Calculated properties

bond cleavage in CH₃CH₂I* to yield CH₃CHI* and H* on Ru(0001) with an acetylacetonate adlayer of 2.5 ligands nm⁻² (1.59 nm² cell, acac: acetylacetonate) was studied in r2SCAN+rVV10//rev-vdW-DF2 (remark: the same calculation in rev-vdW-DF2 missed its lab check on clean surfaces' barriers; the barrier may be too high, as the path starts above the reactants' lowest state), where its activation barrier relative to the adsorbed reactant equals 1.99 eV, its reverse barrier referenced to the products adsorbed separately equals 1.08 eV and its transition-state energy relative to the gas-phase reactant equals 0.29 eV. Within optB88-vdW//rev-vdW-DF2, the reaction Rh(cod)(Cp)* → Rh(Cp)* + cod* on Rh(211) precovered with 7.9 O per nm² (1.78 nm² cell, cod: 1,5-cyclooctadiene) (remark: the same calculation in rev-vdW-DF2 missed its lab check on clean surfaces' barriers; the surface itself rearranges; the layer rearranges into a higher form than its reference, and a lower one may exist; an adsorbate's ring lies on the surface, and has nearly left its metal; DFT didn't follow the whole path) is found to have an activation barrier relative to the adsorbed reactant of 0.67 eV. cyclo[C(CH₃)CH₂CH₂CH₂CH]* → cyclo[C(CH₃)CH₂CH₂CHCH]* + H* on Ir(100) was studied in rev-vdW-DF2 (remark: this method missed its lab check), where its activation barrier relative to the adsorbed reactant equals 0.38 eV and its transition-state energy relative to the gas-phase reactant equals -1.41 eV. the decomposition of CH₃CH(CH₃)OH* to CH₃C(CH₃)OH* + H* on the (110) surface of molybdenum precovered with ethylbenzene at 1.7 molecules per square nanometer (1.75 nm² cell, PhEt: ethylbenzene) was studied in rev-vdW-DF2 (remark: this method missed its lab check on clean surfaces' barriers; the search may have missed a lower arrangement of the layer), where its activation barrier relative to the adsorbed reactant equals 0.99 eV. the reaction [CH3][N]1[SiH]2[N]([CH3])[C]12[CH3]* → [CH3][N]1[Si]2[N]([CH3])[C]12[CH3]* + H* on Ni/Si-terminated NiSi(010) (axes b < a < c) was studied in RPBE//rev-vdW-DF2 (remark: a pose with a barely broken bond is lower; it probably has a faster way to split; the top lies below the separated reactants or products), where its activation barrier relative to the adsorbed reactant equals -0.15 eV.